First-principles data

- hexagonal Na₂Ca₃Bi₃ (No. 193): DFT (PBE) ρ_calc 4.97 g/cm^3, decomposition energy (negative if stable) 48 meV/atom, cohesive energy per atom 2.60 eV/atom, DOS(EF) 0.81 per eV per atom
- cubic In₂SiCl₆ (No. 225): r²SCAN+rVV10 ρ_calc 3.57 g/cm^3, decomposition energy (negative if stable) 87 meV/atom, cohesive energy per atom 3.21 eV/atom
- tetragonal LiAlSiO₄ (No. 82): r2SCAN meta-GGA ρ_calc 2.62 g/cm^3 [measured: LiAlSiO4 (eucryptite, R-3): density 2.66 g/cm³]
- orthorhombic Cu₂S (No. 63): r2SCAN meta-GGA ρ_calc 5.44 g/cm^3, decomposition energy (negative if stable) 20 meV/atom, cohesive energy per atom 3.78 eV/atom [measured: Cu2S (P21/c): density 5.5 g/cm³ (specific gravity relative to water); Cu2S (phase not stated): cohesive energy 3.55 eV per atom (heats of formation)]
- Tl5Tm2Bi3Te10 (P2/m): r²SCAN+rVV10 ρ_calc 7.95 g/cm^3
- LiSrZr2F11 (C2/m): r2SCAN meta-GGA ρ_calc 3.59 g/cm^3, decomposition energy (negative if stable) 44 meV/atom, cohesive energy per atom 5.59 eV/atom
- tetragonal Ti₅MoCu₂ (No. 139): DFT (PBE) ρ_calc 6.18 g/cm^3, cohesive energy per atom 5.04 eV/atom, DOS(EF) 1.32 per eV per atom
- orthorhombic Y₃Ga₄ (No. 71): DFT (PBE) ρ_calc 5.64 g/cm^3, decomposition energy (negative if stable) 8 meV/atom, cohesive energy per atom 3.96 eV/atom, DOS(EF) 0.75 per eV per atom
- hexagonal BaTe (No. 194): DFT (PBE) ρ_calc 5.00 g/cm^3, decomposition energy (negative if stable) 33 meV/atom, cohesive energy per atom 3.94 eV/atom [measured: BaTe (Fm-3m): density 5.13 g/cm³ (298 K), cohesive energy 707 kJ/mol (heats of formation)]
- monoclinic ICl (No. 14): r²SCAN+D4 ρ_calc 3.86 g/cm^3, decomposition energy (negative if stable) -5 meV/atom [measured: density 3.85 g/cm³ (α, 273 K)]
- hexagonal RbCdAs (No. 187): r²SCAN+rVV10 ρ_calc 4.76 g/cm^3, decomposition energy (negative if stable) 38 meV/atom, cohesive energy per atom 2.24 eV/atom
- KLa2VS5 (I4/mcm): DFT (PBE) ρ_calc 3.96 g/cm^3, decomposition energy (negative if stable) 95 meV/atom, cohesive energy per atom 4.99 eV/atom, DOS(EF) 0.42 per eV per atom